Simulation summary

V3GaC2 [P63/mmc] was studied in r²SCAN, where its B_0 equals 215 GPa.

MnRu7Si8 [R3] was studied in r²SCAN, where its B_0 equals 217 GPa.

Within r²SCAN, SiCN₂ [Pmn2₁, No. 31] is found to have a B_0 of 213 GPa.

Within r²SCAN, CuZn₂(PO₄)₂ [I4cm, No. 108] is found to have a B_0 of 84 GPa.

Au₂HgAs₂ [Cmcm, No. 63] was studied in r2SCAN+rVV10, where its B_0 equals 63 GPa.

AgInS₂ [R3m, No. 160] was studied in r²SCAN, where its B_0 equals 70 GPa. In the lab, AgInS2 (chalcopyrite, I-42d) shows a bulk modulus of 54.1 GPa.

Within r2SCAN+U, Cu₇PtO₆ [C2/m, No. 12] is found to have a B_0 of 142 GPa.

FeRuRhSn [F-43m, No. 216] was studied in r²SCAN, where its B_0 equals 205 GPa.

AlV₃O₆ [Ia-3, No. 206] was studied in r2SCAN+U, where its B_0 equals 216 GPa.

Within r²SCAN, ZnTi₆N₄ [Cmcm, No. 63] is found to have a B_0 of 215 GPa.

Y₂Zr₂O₂N₂I₃F [Pmmn, No. 59] was studied in r2SCAN+rVV10, where its B_0 equals 46 GPa.

Within r²SCAN, AgNbN₂ [R-3m, No. 166] is found to have a B_0 of 185 GPa.

MgMnF₆ [R-3, No. 148] was studied in r²SCAN, where its B_0 equals 32 GPa.

LiAlO2 [I-42d] was studied in r²SCAN, where its B_0 equals 103 GPa.

Within GGA-PBEsol, TiW₂Co [Fm-3m, No. 225] is found to have a B_0 of 240 GPa.

Within r²SCAN, Na₃LiFe₄O₁₂ [R-3, No. 148] is found to have a B_0 of 99 GPa.